At the r2SCAN+rVV10 level, a Mo dopant on an In site (Mo_In) in indium phosphide (InP) (remark: the spin is unsure) shows a number of unpaired spins in charge state +1 of 2, a number of unpaired spins in charge state -1 of 0.0 and a local magnetic moment on the Mo atom in charge state +1, within its PAW sphere of 1.53 Bohr magnetons.

At the r2SCAN level, a La dopant on a Sn site (La_Sn) in rutile tin dioxide shows a number of unpaired spins in charge state 0 of 1 and a number of unpaired spins in charge state -1 of 0.0.

At the r2SCAN level, interstitial Co in diamond cubic Si [Fd-3m] (remark: a lower state may be missing) shows a number of unpaired spins in charge state +1 of 2, a number of unpaired spins in charge state 0 of 1, a number of unpaired spins in charge state -1 of 0.0, a local magnetic moment on the Co atom in charge state +1, within its PAW sphere of 1.66 Bohr magnetons and a local magnetic moment on the Co atom in charge state 0, within its PAW sphere of 1.01 Bohr magnetons.

At the r2SCAN level, interstitial Cl (Clᵢ) in carbon (C) [Fd3̄m, No. 227] (remark: the spin is unsure; a lower state may be missing) shows a number of unpaired spins in charge state +1 of 0.0, a number of unpaired spins in charge state 0 of 1, a number of unpaired spins in charge state -1 of 0.0 and a local magnetic moment on the Cl atom in charge state 0, within its PAW sphere of 0.00 Bohr magnetons.

At the r2SCAN+rVV10 level, a Sb dopant on a Se site (Sb_Se) in γ-indium monoselenide [R3m, No. 160] (Wyckoff 3a site, 3-fold coordinated by In, mean neighbour distance 2.65 Å) shows a number of unpaired spins in charge state 0 of 1, a number of unpaired spins in charge state -1 of 0.0 and a local magnetic moment on the Sb atom in charge state 0, within its PAW sphere of 0.11 Bohr magnetons.

At the r2SCAN level, interstitial Cu (Cuᵢ) in zirconia (ZrO₂) [P4₂/nmc, No. 137] (remark: the spin is unsure; a lower state may be missing) shows a number of unpaired spins in charge state +2 of 1, a number of unpaired spins in charge state +1 of 0.0, a number of unpaired spins in charge state -1 of 0.0 and a local magnetic moment on the Cu atom in charge state +2, within its PAW sphere of 0.54 Bohr magnetons.

At the r2SCAN level, interstitial P (Pᵢ) in α-alumina (remark: the spin is unsure; a lower state may be missing) shows a number of unpaired spins in charge state +5 of 0.0, a number of unpaired spins in charge state +4 of 1, a number of unpaired spins in charge state +3 of 0.0, a number of unpaired spins in charge state +1 of 0.0, a number of unpaired spins in charge state -1 of 0.0 and a number of unpaired spins in charge state -3 of 0.0.

At the r2SCAN level, a Zn dopant on an Al site (Zn_Al) in aluminum nitride (AlN) shows a number of unpaired spins in charge state 0 of 1 and a number of unpaired spins in charge state -1 of 0.0.

According to r2SCAN, a Sn dopant on an Al site (Sn_Al) in zinc-blende aluminum phosphide [F4̄3m, No. 216] has a number of unpaired spins in charge state +1 of 0.0 and a number of unpaired spins in charge state 0 of 1.

At the r2SCAN level, Y on Hf's site in HfSiO4 [I41/amd] shows a number of unpaired spins in charge state 0 of 1 and a number of unpaired spins in charge state -1 of 0.0.

At the r2SCAN level, a W dopant on a Hf site (W_Hf) in hafnium oxide (HfO₂) [Pca2₁, No. 29] (remark: the spin is unsure) shows a number of unpaired spins in charge state +2 of 0.0, a number of unpaired spins in charge state +1 of 1, a number of unpaired spins in charge state 0 of 2, a number of unpaired spins in charge state -1 of 3, a number of unpaired spins in charge state -2 of 2 and a number of unpaired spins in charge state -3 of 1.

At the r2SCAN level, a Ti dopant on a Nb site (Ti_Nb) in ferroelectric lithium niobate shows a number of unpaired spins in charge state +3 of 0.0, a number of unpaired spins in charge state +2 of 1, a number of unpaired spins in charge state +1 of 0.0 and a number of unpaired spins in charge state -1 of 0.0.

At the r2SCAN+rVV10 level, a Zr dopant on a Sn site (Zr_Sn) in alpha-tin monoxide (remark: the spin is unsure) shows a number of unpaired spins in charge state +1 of 1 and a local magnetic moment on the Zr atom in charge state +1, within its PAW sphere of 0.32 Bohr magnetons.

According to r2SCAN, an As dopant on a Mg site (As_Mg) in magnesium aluminate spinel [Fd3̄m, No. 227] has a number of unpaired spins in charge state +3 of 0.0, a number of unpaired spins in charge state +1 of 0.0, a number of unpaired spins in charge state 0 of 1, a number of unpaired spins in charge state -1 of 0.0 and a local magnetic moment on the As atom in charge state 0, within its PAW sphere of 0.41 Bohr magnetons.

At the r2SCAN level, a Mn dopant on a Cu site (Mn_Cu) in cuprite (cuprous oxide) shows a number of unpaired spins in charge state +1 of 5, a number of unpaired spins in charge state 0 of 4, a local magnetic moment on the Mn atom in charge state +1, within its PAW sphere of 4.18 Bohr magnetons and a local magnetic moment on the Mn atom in charge state 0, within its PAW sphere of 3.99 Bohr magnetons.

At the r2SCAN level, interstitial N (Nᵢ) in zinc oxide (ZnO) (remark: the spin is unsure; a lower state may be missing) shows a number of unpaired spins in charge state +1 of 2, a number of unpaired spins in charge state 0 of 1, a local magnetic moment on the N atom in charge state +1, within its PAW sphere of 0.81 Bohr magnetons and a local magnetic moment on the N atom in charge state 0, within its PAW sphere of 0.50 Bohr magnetons.

According to r2SCAN, a Ti dopant on a C site (Ti_C) in 4H-silicon carbide (site 2b, first coordination shell 4 × Si, average site–Si distance 1.88 Å) (remark: the spin is unsure) has a number of unpaired spins in charge state +3 of 1, a number of unpaired spins in charge state +2 of 0.0, a number of unpaired spins in charge state +1 of 1, a number of unpaired spins in charge state -1 of 1, a local magnetic moment on the Ti atom in charge state +3, within its PAW sphere of 0.47 Bohr magnetons and a local magnetic moment on the Ti atom in charge state +1, within its PAW sphere of 0.60 Bohr magnetons.

According to r2SCAN, interstitial Ta in rhombohedral YOF [R-3m] (remark: the spin is unsure; a lower state may be missing) has a number of unpaired spins in charge state +5 of 0.0, a number of unpaired spins in charge state +3 of 2, a number of unpaired spins in charge state +2 of 1, a number of unpaired spins in charge state +1 of 0.0, a local magnetic moment on the Ta atom in charge state +3, within its PAW sphere of 1.17 Bohr magnetons and a local magnetic moment on the Ta atom in charge state +2, within its PAW sphere of 0.58 Bohr magnetons.

At the r2SCAN+rVV10 level, interstitial Mn (Mnᵢ) in 2H-tungsten diselenide (remark: a lower state may be missing) shows a number of unpaired spins in charge state +2 of 5, a number of unpaired spins in charge state +1 of 4, a number of unpaired spins in charge state 0 of 3, a number of unpaired spins in charge state -1 of 2, a local magnetic moment on the Mn atom in charge state +2, within its PAW sphere of 4.32 Bohr magnetons and a local magnetic moment on the Mn atom in charge state +1, within its PAW sphere of 4.00 Bohr magnetons.

According to r2SCAN+rVV10, interstitial W in In4AsP3 [P-43m] (an ordered alloy) (remark: the spin is unsure; a lower state may be missing) has a number of unpaired spins in charge state +3 of 3, a number of unpaired spins in charge state 0 of 0.0 and a local magnetic moment on the W atom in charge state +3, within its PAW sphere of 1.86 Bohr magnetons.

At the r2SCAN+rVV10 level, interstitial Ru (Ruᵢ) in tungstenite (tungsten disulfide) [P6₃/mmc, No. 194] (remark: the spin is unsure; a lower state may be missing) shows a number of unpaired spins in charge state +2 of 0.0, a number of unpaired spins in charge state -1 of 1, a number of unpaired spins in charge state -2 of 0.0 and a local magnetic moment on the Ru atom in charge state -1, within its PAW sphere of 0.40 Bohr magnetons.

At the r2SCAN level, a Ru dopant on a Ti site (Ru_Ti) in cubic strontium titanate [Pm3̄m, No. 221] (remark: the spin is unsure) shows a number of unpaired spins in charge state -2 of 0.0, a local magnetic moment on the Ru atom in charge state +3, within its PAW sphere of 0.69 Bohr magnetons, a local magnetic moment on the Ru atom in charge state +2, within its PAW sphere of 1.32 Bohr magnetons, a local magnetic moment on the Ru atom in charge state +1, within its PAW sphere of 1.97 Bohr magnetons, a local magnetic moment on the Ru atom in charge state 0, within its PAW sphere of 1.44 Bohr magnetons and a local magnetic moment on the Ru atom in charge state -1, within its PAW sphere of 0.80 Bohr magnetons.

At the r2SCAN level, interstitial Cu (Cuᵢ) in zinc-blende GeSi (remark: the spin is unsure; a lower state may be missing) shows a number of unpaired spins in charge state +1 of 0.0, a number of unpaired spins in charge state 0 of 1 and a local magnetic moment on the Cu atom in charge state 0, within its PAW sphere of 0.12 Bohr magnetons.

According to r2SCAN, a P dopant on a Te site (P_Te) in paratellurite (tellurium dioxide) has a number of unpaired spins in charge state +1 of 0.0, a number of unpaired spins in charge state 0 of 1, a number of unpaired spins in charge state -1 of 0.0 and a local magnetic moment on the P atom in charge state 0, within its PAW sphere of 0.01 Bohr magnetons.